Computed values

HSE06 run on Cd₅HgSe₄Te₂ (P3m1), [112̄0] axis strained by +4.5%, remaining dimensions unchanged finished: theoretical minimum direct band gap = 0.452 eV, E_strained − E_unstrained = 12.47 meV/atom, axial stress under uniaxial loading (tensile positive) = 2.766 GPa